Computed values

## glassy Zn–Sn–O (25 at.% Zn, 16.7 at.% Sn and 58.3 at.% O)
r2SCAN+rVV10 results
remark: a learned potential made the glass
phonon heat capacity Cv(100 K) in the harmonic approximation: 0.195 J/(g K)
phonon heat capacity Cv(150 K) in the harmonic approximation: 0.281 J/(g K)
phonon heat capacity Cv(200 K) in the harmonic approximation: 0.347 J/(g K)
phonon heat capacity Cv(250 K) in the harmonic approximation: 0.395 J/(g K)
phonon heat capacity Cv(300 K) in the harmonic approximation: 0.429 J/(g K)
phonon heat capacity Cv(400 K) in the harmonic approximation: 0.473 J/(g K)

## glassy GeAsSe (atomic ratio Ge:As:Se = 35:33:32)
r2SCAN+rVV10 results
remark: a learned potential made the glass
phonon heat capacity Cv(100 K) in the harmonic approximation: 0.222 J/(g K)
phonon heat capacity Cv(150 K) in the harmonic approximation: 0.270 J/(g K)
phonon heat capacity Cv(200 K) in the harmonic approximation: 0.293 J/(g K)
phonon heat capacity Cv(250 K) in the harmonic approximation: 0.306 J/(g K)
phonon heat capacity Cv(300 K) in the harmonic approximation: 0.313 J/(g K)
phonon heat capacity Cv(400 K) in the harmonic approximation: 0.320 J/(g K)